{"formula": "Ta5Al2C3", "sg": "R-3m", "case": "Ge-on-Al substitution, with 16.7% germanium", "xc": "GGA-PBE", "density of states within about 0.4 eV of the Fermi level [states/eV per atom]": 0.283}
{"formula": "Hf3InN4", "sg": "Pm-3m", "xc": "GGA-PBE", "remark": "doubtful", "density of states within about 0.4 eV of the Fermi level [states/eV per atom]": 0.345}
{"formula": "HgMnO3", "sg": "Pm-3m", "case": "neutral missing Mn atom, supercell size: 40 atoms", "xc": "PBE+U", "remark": "doubtful", "density of states within about 0.4 eV of the Fermi level [states/eV per atom]": 0.604, "spin polarisation near the Fermi level [%]": 76.57}
{"formula": "Ba2LaCu3O7", "sg": "Pmmm", "case": "neutral missing O atom (site 4 of 4), supercell size: 26 atoms", "xc": "GGA-PBE", "density of states within about 0.4 eV of the Fermi level [states/eV per atom]": 0.297}
{"formula": "NbWTi2O8", "sg": "Pm", "case": "neutral missing O atom (site 4 of 8), supercell size: 24 atoms", "xc": "GGA-PBEsol", "density of states within about 0.4 eV of the Fermi level [states/eV per atom]": 0.373}
{"formula": "BiTaNbGe2Sb", "sg": "Imm2", "xc": "r²SCAN", "density of states within about 0.4 eV of the Fermi level [states/eV per atom]": 0.267}
{"formula": "MoN", "sg": "P63/mmc", "case": "C-on-N substitution, 1-in-16 replacement", "xc": "r²SCAN", "density of states within about 0.4 eV of the Fermi level [states/eV per atom]": 0.369}
{"formula": "NbMo2S3Se3", "sg": "P3m1", "xc": "DFT-LDA", "density of states within about 0.4 eV of the Fermi level [states/eV per atom]": 0.261}
{"formula": "HfZr4TiN6", "sg": "Cm", "case": "Se-on-N substitution (site 4 of 6), with 5.56% selenium", "xc": "r²SCAN", "density of states within about 0.4 eV of the Fermi level [states/eV per atom]": 0.306}
{"formula": "Hf3CN2", "sg": "P-3m1", "case": "Zr-on-Hf substitution (next to 6 N), biaxially strained by +0.8% in the (0001) plane ({111} in cubic notation), 8.33% replaced by zirconium", "xc": "GGA-PBE", "density of states within about 0.4 eV of the Fermi level [states/eV per atom]": 0.278}
{"formula": "WTiSe4", "case": "2D sheet", "xc": "GGA-PBE", "density of states within about 0.4 eV of the Fermi level [states/eV per atom]": 0.561}
{"formula": "YCu2Er", "sg": "Fm-3m", "case": "Zn-on-Cu substitution, 1-in-16 replacement", "xc": "GGA-PBEsol", "remark": "doubtful: the cells may be in different spin or electronic states, so their differences needn't come from the stated change", "density of states within about 0.4 eV of the Fermi level [states/eV per atom]": 1.607, "net spin moment of the cell [μB]": 0.061}
{"formula": "SrRuO3", "sg": "Cmcm", "case": "neutral O vacancy (5-fold site), 30-atom cell", "xc": "r²SCAN", "density of states within about 0.4 eV of the Fermi level [states/eV per atom]": 0.576}
{"formula": "Si3C2Ge", "sg": "I-4m2", "xc": "GGA-PBEsol", "density of states within about 0.4 eV of the Fermi level [states/eV per atom]": 0.203}
{"formula": "Hf4CN3", "sg": "R-3m", "case": "B-on-N substitution (site 1 of 2), with 16.7% boron", "xc": "GGA-PBEsol", "density of states within about 0.4 eV of the Fermi level [states/eV per atom]": 0.282}
{"formula": "TaSiC2", "sg": "P63mc", "case": "Sb-on-Ta substitution, with 25% antimony", "xc": "GGA-PBEsol", "density of states within about 0.4 eV of the Fermi level [states/eV per atom]": 0.256}